Calculated properties

| formula | space group | system | method | result |
|---|---|---|---|---|
| Mg3ZnSe2S2 | Pm | 2 + 2 superlattice | hybrid DFT (HSE06) | average distance d_avg from S to the 4 nearest atoms 2.437 Å; average distance d_avg from Se to the 4 nearest atoms 2.536 Å |
| orthorhombic Ca2CdZnSe2S2 | #25 | superlattice period 1 + 1 | hybrid DFT (HSE06) | average distance d_avg from S to the 4 nearest atoms 2.603 Å |